| compound | space group | functional | remark | electron effective mass [m_e] |
|---|---|---|---|---|
| KNa2CaH5 | Immm | r²SCAN | - | 0.66 |
| PbZnSeTe | Cc | LDA | doubtful | 0.28 |
| Cd2Mg3ZnS6 | Cm | GAM | - | 0.23 |
| SrSn3Te3Se | Amm2 | r²SCAN | - | 0.10 |
| Li2BaCaAs2 | P-3m1 | r²SCAN | - | 0.46 |
| Cu2ZrCl6 | R3 | mTASK | doubtful | 3.06 |
| magnesium metasilicate | Ibam | TASK | - | 0.53 |
| Hg2SiS4 | I-42m | r2SCAN+SOC | - | 0.21 |
| RbMgAsBr6 | P312 | r²SCAN | - | 1.67 |
| gallium antimonate | P2_1/c | PBEsol | - | 0.22 |
| KNaMg2As2 | P4mm | WC | - | 0.12 |
| ordered W0.75Mo0.25O2 | Pmm2 | rVV10 | - | 0.67 |
| KIrS2 | R-3m | LDA+SOC | - | 0.41 |
| In2Te2BrI | Cm | r²SCAN | - | 0.41 |
| CdIn4P4Se | R3m | PBEsol | - | 0.04 |
| RaPbSe2 | R-3m | r2SCAN+SOC | - | 0.23 |
| Na2LiAs | P6_3/mmc | LDA (VWN) | - | 0.08 |
| K2PdF3Cl | Amm2 | HISS | - | 1.55 |
| Be2PN3 | Cmc21 | PBEsol | - | 0.56 |
| Ag4TiTe3S | Cm | r²SCAN | - | 0.91 |
| Mg2AlBiO6 | R3 | M11-L | - | 0.35 |
| RbCsGaF5 | Pmmm | r2SCAN+D4 | - | 0.56 |
| AuAlS2 | P6_3/mmc | r2SCAN+D4 | - | 0.31 |
| Tl2AgRhH6 | P-3m1 | OFR2 | - | 0.50 |
| CsGaSbH | P3m1 | r²SCAN | - | 0.07 |
| MgIn2SeS3 | P1 | PBEsol | - | 0.20 |
| ZrSi2C3 | Imm2 | PBEsol | doubtful: the gap is so narrow that the bands may be inverted | 0.32 |
| ordered CaI1.25Cl0.75 | Cm | rVV10 | doubtful | 1.04 |
| K3ScBr6 | C2/m | r²SCAN | doubtful | 3.13 |
| perovskite YGaO3 | Pnma | PBEsol | - | 0.46 |
| InGaAl2Sb4 | Amm2 | LAK | - | 0.09 |
| BiAsTe3 | Cm | r2SCAN+D3(BJ) | - | 0.17 |